According to r2SCAN+rVV10, RbKBeI₄ (space group No. 11) has a magnitude of the K quadrupole coupling constant of 1.33 MHz, a highest K NQR frequency of 0.718 MHz, an electric field gradient (EFG) Vzz at beryllium nuclei of 0.044 ×10²¹ V/m², an EFG asymmetry parameter η at the Be site of 0.64, a magnitude of the Be quadrupole coupling constant of 0.056 MHz and a highest Be NQR frequency of 0.030 MHz.
At the r2SCAN meta-GGA level, YSc₃Ag₄ (space group No. 123) shows a cell volume per atom of 21 Å³/atom.
According to r2SCAN meta-GGA, Ta₅Pd₂ (space group No. 139) has a number of electrons in occupied 5d states per Ta atom of 4.0, a Ta 5d-band center vs. EF (occupied states) of -2.05 eV, a number of electrons in occupied 4d states per Pd atom of 9.2 and a Pd 4d-band center vs. EF (occupied states) of -3.68 eV.
According to r2SCAN meta-GGA, ScZrCoCu (space group No. 216) has an interband imaginary permittivity ε″ at 0.5 eV of 65, an interband imaginary permittivity ε″ at 0.75 eV of 35, an interband imaginary permittivity ε″ at 1 eV of 22, an interband imaginary permittivity ε″ at 1.25 eV of 15, an interband imaginary permittivity ε″ at 1.5 eV of 15 and an interband imaginary permittivity ε″ at 2 eV of 16.
According to r2SCAN meta-GGA, colemanite (CaB₃O₄(OH)₃·H₂O) has a number of electrons in occupied 1s states per H atom of 0.4, an occupied H 1s band center relative to the valence band maximum of -6.32 eV, a number of electrons in occupied 2p states per B atom of 1.1, an occupied B 2p band center relative to the valence band maximum of -5.17 eV, a number of electrons in occupied 2p states per O atom of 5.0 and an occupied O 2p band center relative to the valence band maximum of -3.05 eV.
At the r2SCAN meta-GGA level, ScHfIr₄Si₂ (space group No. 38) shows an interband imaginary permittivity ε″ at 3 eV of 15 and an interband imaginary permittivity ε″ at 5 eV of 8.9.
According to r2SCAN+rVV10, ReIn₂H₅ (space group No. 107) has an electric field gradient (EFG) Vzz at rhenium nuclei of -13.3 ×10²¹ V/m², an EFG asymmetry parameter η at the Re site of 0.00, a magnitude of the Re quadrupole coupling constant of 623 MHz, a highest Re NQR frequency of 187 MHz, an electric field gradient (EFG) Vzz at indium nuclei of -55.2 ×10²¹ V/m² and an EFG asymmetry parameter η at the In site of 0.06.
At the r2SCAN meta-GGA level, Sr₃Pd₂Au₉ (space group No. 71) shows an interband imaginary permittivity ε″ at 0.5 eV of 42, an interband imaginary permittivity ε″ at 0.75 eV of 32, an interband imaginary permittivity ε″ at 1 eV of 30, an interband imaginary permittivity ε″ at 1.25 eV of 24, an interband imaginary permittivity ε″ at 1.5 eV of 18 and an interband imaginary permittivity ε″ at 2 eV of 12.
According to r2SCAN+rVV10, Y₄SiTeSe₂ (space group No. 10) has a stiffness coefficient c11 of 130 GPa, a stiffness coefficient c12 of 39.0 GPa, a stiffness coefficient c13 of 50.7 GPa, a stiffness coefficient c22 of 134 GPa, a stiffness coefficient c23 of 53.2 GPa and a stiffness coefficient c33 of 118 GPa.
According to r2SCAN meta-GGA, NbFeIrPt (space group No. 119) has a Nb atomic magnetic moment μ(Nb) of -0.24 μB, a Fe atomic magnetic moment μ(Fe) of 2.99 μB, an Ir atomic magnetic moment μ(Ir) of 0.21 μB and a Pt atomic magnetic moment μ(Pt) of 0.07 μB.
At the r2SCAN+U level, MnIn(BO₃)₂ (space group No. 2) shows a stiffness coefficient c11 of 394 GPa, a stiffness coefficient c12 of 134 GPa, a stiffness coefficient c13 of 113 GPa, a stiffness coefficient c22 of 291 GPa, a stiffness coefficient c23 of 97.1 GPa and a stiffness coefficient c33 of 204 GPa.
At the r2SCAN+rVV10 level, LiLaSb₂ (space group No. 129) shows a ratio of absorption cross-section to particle volume for a small sphere suspended in water at wavelengths of 400 to 700 nm of 13 μm²/μm³ and a ratio of absorption cross-section to particle volume for a small sphere suspended in water at wavelengths of 700 to 1350 nm of 9.6 μm²/μm³.